{"formula": "ZrNbCo4", "sg": "F-43m", "xc": "r2SCAN", "volume [Å³/atom]": 13.4}
{"formula": "CdSb2Se4", "sg": "C2/m", "xc": "r2SCAN", "net moment [μB/atom]": 0.00}
{"formula": "wurtzite AlN", "case": "interstitial hydrogen (H_i)", "xc": "r2SCAN, against HSE06's band edges", "defect's donor level, below the conduction-band bottom [eV]": 2.40, "defect's acceptor level, above the valence-band top [eV]": 3.20, "defect's deepest level, from the nearer band edge [eV]": 2.40, "formation energy of interstitial H⁺ at the valence-band top, from H2 gas [eV]": -0.18}
{"formula": "pyroxene NaMnGe2O6", "xc": "r2SCAN+U", "volume [Å³/atom]": 11.6}
{"formula": "LaZnC", "sg": "C2/m", "xc": "PBEsol", "density [g/cm³]": 6.17, "energy above competing phases [meV/atom]": 44, "states at Fermi level [per eV per atom]": 0.76}
{"formula": "MgGeBr4 (10-2) surface", "sg": "P2/m", "xc": "r2SCAN+rVV10", "surface energy [J/m2]": 0.20}
{"formula": "Zr2TiN", "sg": "Immm", "case": "dilute Ir solute", "xc": "r2SCAN", "heat of solution of Ir [eV]": 0.58, "heat of solution of Ir at saturation [eV]": 2.98, "change of volume by one atom of Ir [Å³]": -4.6}
{"formula": "Ce2AuO2", "sg": "I4/mmm", "xc": "HSE06", "computed band gap [eV]": 0.00}